DFT results

HSE06 predicts that a nitrogen interstitial defect (N_i) in monoclinic zirconium(IV) oxide (charge 0, spin 1/2, about C1 symmetry, nucleus: Zr with 7 O at 2.10 to 2.32 Å and 1 N at 2.20 Å, 2.2 Å from the atom with the most spin) (remark: this charge is never the stable one; the isotropic part lacks core polarization) has an anisotropic component (A∥ − A_iso)/2 of the ⁹¹Zr hyperfine tensor of -0.85 MHz.